First-principles data

compound, case, theory, remark, result
bulk ZnSe (F-43m) in which 1.56% of the selenium sites are occupied by phosphorus (impurity density 3.4×10²⁰ cm⁻³), "periodic neutral impurities, r2SCAN lattice of the undoped host, spin-orbit coupling neglected", LAK on r2SCAN geometries, the same calculation in HSE06 missed its lab check, "calculated hole-induced band gap change in the pristine host (jellium model, equal carrier density) 0.006 eV; optical band gap widening (undoped host, same hole concentration, jellium background) 0.185 eV; optical mass m_opt with the acceptors replaced by host atoms and jellium at the same hole count 0.704 m_0; unscreened ħω_p (undoped host, same hole concentration in jellium) 0.820 eV"
BAs (space group F-43m) doped with Ge to 2.3×10²¹ cm⁻³ (6.25% substitution of As), "periodic neutral impurities, r2SCAN lattice of the undoped host, spin-orbit coupling neglected", HSE06 on r2SCAN geometries, this method missed its lab check, "calculated hole-induced band gap change in the pristine host (jellium model, equal carrier density) -0.035 eV; optical mass m_opt with the acceptors replaced by host atoms and jellium at the same hole count 0.374 m_0; unscreened ħω_p (undoped host, same hole concentration in jellium) 2.90 eV"
Sb-doped diamond (Fd-3m) with [Sb] = 1.4×10²¹ cm⁻³ (0.781 at.% on C sites), "periodic neutral impurities, r2SCAN lattice of the undoped host, spin-orbit coupling neglected", LAK on r2SCAN geometries, the same calculation in HSE06 missed its lab check, calculated bandgap shift of the undoped host with the same number of added electrons and a uniform compensating background -0.007 eV; conductivity effective mass of the undoped host with an equal electron concentration in jellium 0.412 m_0; unscreened plasma frequency of the undoped host with the same number of electrons in a jellium background 2.15 eV
bulk GaP (F-43m) in which 3.12% of the phosphorus sites are occupied by germanium (impurity density 7.7×10²⁰ cm⁻³), "periodic neutral impurities, r2SCAN lattice of the undoped host, spin-orbit coupling neglected", HSE06 on r2SCAN geometries, this method missed its lab check, "calculated hole-induced band gap change in the pristine host (jellium model, equal carrier density) 0.001 eV; optical mass m_opt with the acceptors replaced by host atoms and jellium at the same hole count 0.449 m_0; unscreened ħω_p (undoped host, same hole concentration in jellium) 1.54 eV"
"Re-substituted InGaZnO4 (R3m, 11.1% of the In sublattice, 1.4×10²¹ cm⁻³)", "layered Ga/Zn ordering, periodically repeated neutral impurities, r2SCAN lattice of the pure host crystal, spin-orbit coupling not included", HSE06 on r2SCAN geometries, this method missed its lab check, calculated bandgap shift of the undoped host with the same number of added electrons and a uniform compensating background -0.130 eV; blue shift of the absorption edge of the undoped host at the same electron concentration in jellium 1.257 eV; conductivity effective mass of the undoped host with an equal electron concentration in jellium 0.443 m_0; unscreened plasma frequency of the undoped host with the same number of electrons in a jellium background 2.06 eV
"substitutionally Ga-doped MgZnO2 (Pmc21, 6.25% of Zn sites, 1.3×10²¹ cm⁻³)", "neutral dopants arranged periodically in an ordered alloy, fixed undoped r2SCAN cell, without spin-orbit interaction", DFT-r2SCAN, the same calculation in HSE06 missed its lab check, calculated bandgap shift of the undoped host with the same number of added electrons and a uniform compensating background -0.030 eV; blue shift of the absorption edge of the undoped host at the same electron concentration in jellium 1.085 eV; conductivity effective mass of the undoped host with an equal electron concentration in jellium 0.505 m_0; unscreened plasma frequency of the undoped host with the same number of electrons in a jellium background 1.90 eV
InAs (space group F-43m) doped with Sn to 1.1×10²¹ cm⁻³ (6.25% substitution of As), "ordered doping with neutral centers, lattice parameters constrained to undoped r2SCAN+rVV10 values, excluding spin-orbit coupling", TASK on r2SCAN geometries, the same calculation in HSE06 missed its lab check, "calculated hole-induced band gap change in the pristine host (jellium model, equal carrier density) 0.024 eV; optical band gap widening (undoped host, same hole concentration, jellium background) 0.595 eV; optical mass m_opt with the acceptors replaced by host atoms and jellium at the same hole count 0.490 m_0; unscreened ħω_p (undoped host, same hole concentration in jellium) 1.77 eV"
bulk AlAs (F-43m) in which 3.12% of the arsenic sites are occupied by tellurium (impurity density 6.8×10²⁰ cm⁻³), "periodic neutral impurities, r2SCAN lattice of the undoped host, spin-orbit coupling neglected", LAK on r2SCAN geometries, the same calculation in HSE06 missed its lab check, calculated bandgap shift of the undoped host with the same number of added electrons and a uniform compensating background -0.002 eV; conductivity effective mass of the undoped host with an equal electron concentration in jellium 0.433 m_0; unscreened plasma frequency of the undoped host with the same number of electrons in a jellium background 1.48 eV
GaSb (F-43m) with Mg on 3.12% of the Ga sites (5.5×10²⁰ cm⁻³), "periodic array of neutral dopants, at the undoped r2SCAN+rVV10 lattice, no spin-orbit coupling", DFT-r2SCAN, the same calculation in HSE06 missed its lab check, "calculated hole-induced band gap change in the pristine host (jellium model, equal carrier density) 0.001 eV; optical band gap widening (undoped host, same hole concentration, jellium background) 0.487 eV; optical mass m_opt with the acceptors replaced by host atoms and jellium at the same hole count 0.321 m_0; unscreened ħω_p (undoped host, same hole concentration in jellium) 1.54 eV"
InGaZnO4 (R3m) with F on 1% of the O sites (4.9×10²⁰ cm⁻³), "crystal with Ga and Zn in separate layers, periodic array of neutral dopants, site beside 1 Ga and 3 Zn, at the undoped r2SCAN lattice, site symmetry 3m, no spin-orbit coupling", LAK on r2SCAN geometries, "the same calculation in HSE06 missed its lab check; another form is close in energy, and other methods may prefer it", calculated bandgap shift of the undoped host with the same number of added electrons and a uniform compensating background 0.006 eV; blue shift of the absorption edge of the undoped host at the same electron concentration in jellium 0.773 eV; conductivity effective mass of the undoped host with an equal electron concentration in jellium 0.359 m_0; unscreened plasma frequency of the undoped host with the same number of electrons in a jellium background 1.37 eV